{"compound": "CsSb₂O₄(PO₄)", "space_group": "C2/m", "method": "r2SCAN + spin-orbit coupling", "valence spin splitting [meV]": 0.00, "valence spin splitting coefficient α [eV Å]": 0.00, "conduction spin splitting [meV]": 0.00, "conduction spin splitting coefficient α [eV Å]": 0.00}
{"compound": "YZrRuIr", "space_group": "F4̄3m", "method": "r2SCAN meta-GGA", "unscreened plasma energy of free electrons [eV]": 3.60, "lowest plasmon [eV]": 10.99, "plasmonic quality −ε1/ε2 at 633 nm": 0.16, "sunlight absorbed by an opaque piece [%]": 42, "daylight through a 10 nm film [%]": 32, "mean interband ε2 from 800 to 2500 nm": 47}
{"compound": "NaEuCr2O8", "space_group": "I-4m2", "method": "HSE06 hybrid DFT", "computed band gap [eV]": 3.13}
{"compound": "Ho4O4(BO3)Cl", "space_group": "P21/c", "method": "r2SCAN meta-GGA", "electron density of states mass [m_e]": 7.6, "effective density of conduction states at 300 K [per cm³]": 5.3e+20, "distance to the next conduction band [eV]": 0.00, "hole mass [m_e]": 7.3, "hole density of states mass [m_e]": 6.1, "effective density of valence states at 300 K [per cm³]": 3.7e+20}
{"compound": "TiW₅", "space_group": "Cmmm", "method": "r2SCAN meta-GGA", "mean Bader basin volume (Ti) [Å³]": 9.5, "mean Bader basin volume (W) [Å³]": 17.1}
{"compound": "Cs₃Tm₂BiTe₆", "space_group": "C2/m", "method": "r2SCAN+rVV10", "mean Bader basin volume (Cs) [Å³]": 39.9, "mean Bader basin volume (Tm) [Å³]": 16.9, "mean Bader basin volume (Bi) [Å³]": 26.5, "mean Bader basin volume (Te) [Å³]": 47.5}
{"compound": "Ba₂SrWO₆", "space_group": "P2₁/c", "method": "r2SCAN meta-GGA", "electron density of states mass [m_e]": 1.1, "effective density of conduction states at 300 K [per cm³]": 3e+19, "distance to the next conduction band [eV]": 0.00, "hole mass [m_e]": 5.4, "hole density of states mass [m_e]": 7.0, "effective density of valence states at 300 K [per cm³]": 4.7e+20}
{"compound": "Cu₂O(SeO₄)", "space_group": "C2/m", "method": "r2SCAN meta-GGA", "magnetic moment [μB/atom]": 0.00}
{"compound": "Zr₅Ga₂Sb", "space_group": "I4/mcm", "method": "r2SCAN meta-GGA", "nearest neighbours (Ga–Ga) [Å]": 2.77, "nearest neighbours (Zr–Ga) [Å]": 2.82, "nearest neighbours (Zr–Sb) [Å]": 3.02}
{"compound": "Ac4AlTe3", "space_group": "Pm-3m", "method": "r2SCAN+rVV10", "interband ε2 (0.5 eV)": 43, "interband ε2 (0.75 eV)": 27, "interband ε2 (1 eV)": 24, "interband ε2 (1.25 eV)": 13, "interband ε2 (1.5 eV)": 8.6, "interband ε2 (2 eV)": 7.5}
{"compound": "Pt12In3Ge", "space_group": "P4/mmm", "method": "r2SCAN meta-GGA", "formation energy [eV/atom]": -0.39}
{"compound": "Na₄P₂O₇", "space_group": "P2₁2₁2₁", "method": "r2SCAN meta-GGA", "bulk modulus [GPa]": 50}
{"compound": "Cs₄SnGe₃Cl₁₂", "space_group": "Im3̄m", "method": "r2SCAN+rVV10", "distance to the next valence band [eV]": 2.23}
{"compound": "Mg₃IrGa₃", "space_group": "C2/m", "method": "r2SCAN meta-GGA", "remark": "metallic, and in good metals electrons carry most of the heat", "bulk over shear modulus": 2.72, "longitudinal sound speed [km/s]": 4.00, "transverse sound speed [km/s]": 1.99, "mean sound speed [km/s]": 2.23, "Debye temperature [K]": 251, "minimum lattice thermal conductivity [W/(m K)]": 0.63}
{"compound": "NaAg(CN)₂", "space_group": "C2/c", "method": "r2SCAN meta-GGA", "nearest neighbours (C–N) [Å]": 1.16, "nearest neighbours (Ag–C) [Å]": 2.04, "nearest neighbours (Na–N) [Å]": 2.48}
{"compound": "Sm3Tb5N8", "space_group": "R-3m", "method": "HSE06 hybrid DFT", "remark": "4f levels left out", "computed least direct gap [eV]": 0.72}
{"compound": "SrAuSn3", "space_group": "Cmmm", "method": "r2SCAN meta-GGA", "resistivity times mean free path along worst axis [×10⁻¹⁶ Ω m²]": 54.9}
{"compound": "Zr₆C₂O", "space_group": "Pnnm", "method": "r2SCAN meta-GGA", "plasma frequency [eV]": 2.12, "rms Fermi velocity [×10⁵ m/s]": 2.08, "resistivity times mean free path [×10⁻¹⁶ Ω m²]": 24.7, "lowest plasma frequency [eV]": 1.69, "highest plasma frequency [eV]": 2.47, "resistivity times mean free path along best axis [×10⁻¹⁶ Ω m²]": 17.7}
{"compound": "Ti₅WMn₆", "space_group": "Cmmm", "method": "r2SCAN meta-GGA", "shear modulus [GPa]": 60.3, "Young's modulus [GPa]": 161, "Poisson ratio": 0.33, "density [g/cm³]": 7.84, "hydrostatic bulk modulus [GPa]": 157, "universal anisotropy index": 0.88}
{"compound": "Mg₂ZrPd₉", "space_group": "P4/mmm", "method": "r2SCAN meta-GGA", "unscreened plasma energy of free electrons [eV]": 4.38, "least unscreened plasma energy over polarisations [eV]": 3.47, "lowest plasmon [eV]": 8.41, "sunlight absorbed by an opaque piece [%]": 40, "daylight through a 10 nm film [%]": 13, "width of hyperbolic range [eV]": 0.00}
{"compound": "americium oxychloride", "space_group": "P4/nmm", "method": "r2SCAN meta-GGA", "plasma frequency [eV]": 0.52, "rms Fermi velocity [×10⁵ m/s]": 0.83, "resistivity times mean free path [×10⁻¹⁶ Ω m²]": 164, "lowest plasma frequency [eV]": 0.16, "highest plasma frequency [eV]": 0.63, "resistivity times mean free path along best axis [×10⁻¹⁶ Ω m²]": 115}
{"compound": "Y₃Pt₂Si₂", "space_group": "Cmcm", "method": "r2SCAN meta-GGA", "field gradient Vzz (Si) [×10²¹ V/m²]": 2.55, "field gradient's asymmetry (Si)": 0.26}
{"compound": "hafnium indium carbide", "space_group": "R3m", "method": "r2SCAN meta-GGA", "bulk modulus [GPa]": 137}
{"compound": "HfPd7Sb2", "space_group": "I4/mmm", "method": "r2SCAN meta-GGA", "states at the Fermi level per eV per atom of its element (Hf 5d)": 0.18, "states at the Fermi level per eV per atom of its element (Pd 4d)": 0.19, "states at the Fermi level per eV per atom of its element (Sb 5s)": 0.029, "states at the Fermi level per eV per atom of its element (Sb 5p)": 0.53}